Calculated properties

With r2SCAN+rVV10, we obtain for MnSbTe2I (C2/m) a mean Bader charge (Mn) of 1.06 e, a mean Bader charge (Sb) of 0.64 e, a mean Bader charge (Te) of -0.55 e and a mean Bader charge (I) of -0.59 e.
Calculations on Sr2IrSi (R3m) with r2SCAN+rVV10 yield a mean Bader charge (Sr) of 0.92 e, a mean Bader charge (Ir) of -2.22 e and a mean Bader charge (Si) of 0.38 e.
Calculations on Ta3Cr (P4/mmm) with DFT (r2SCAN) yield a mean Bader charge (Ta) of 0.09 e and a mean Bader charge (Cr) of -0.26 e.
Calculations on SrPd4In8 (I4/mmm) with DFT (r2SCAN) yield a mean Bader charge (Sr) of 1.34 e, a mean Bader charge (Pd) of -0.68 e and a mean Bader charge (In) of 0.17 e.
Calculations on VWB3 (Cmcm) with DFT (r2SCAN) yield a mean Bader charge (V) of 1.32 e, a mean Bader charge (W) of 0.77 e and a mean Bader charge (B) of -0.70 e.
Calculations on TlBiMnBr6 (P-31c) with r2SCAN+U+rVV10 yield a mean Bader charge (Tl) of 0.72 e, a mean Bader charge (Bi) of 1.53 e, a mean Bader charge (Mn) of 1.36 e and a mean Bader charge (Br) of -0.60 e.
Calculations on HfZrIr2As2 (Pm) with DFT (r2SCAN) yield a mean Bader charge (Hf) of 1.80 e, a mean Bader charge (Zr) of 1.74 e, a mean Bader charge (Ir) of -1.34 e and a mean Bader charge (As) of -0.43 e.
With r2SCAN+U, we obtain for potassium vanadyl phosphate (Pna21) a mean Bader charge (K) of 0.89 e, a mean Bader charge (V) of 2.25 e, a mean Bader charge (P) of 3.88 e and a mean Bader charge (O) of -1.40 e.
With DFT (r2SCAN), we obtain for Sm3GaC (Pm-3m) a mean Bader charge (Sm) of 1.39 e, a mean Bader charge (Ga) of -2.07 e and a mean Bader charge (C) of -2.09 e.
Calculations on La2Ag3InGa4 (P-4m2) with DFT (r2SCAN) yield a mean Bader charge (La) of 1.54 e, a mean Bader charge (Ag) of -0.73 e, a mean Bader charge (In) of -0.08 e and a mean Bader charge (Ga) of -0.20 e.
Calculations on K2FeP2O7 (P-421m) with r2SCAN+U yield a mean Bader charge (K) of 0.89 e, a mean Bader charge (Fe) of 1.50 e, a mean Bader charge (P) of 3.86 e and a mean Bader charge (O) of -1.57 e.
With DFT (r2SCAN), we obtain for zinc metavanadate (P-31m) a mean Bader charge (Zn) of 1.48 e, a mean Bader charge (V) of 2.36 e and a mean Bader charge (O) of -1.03 e.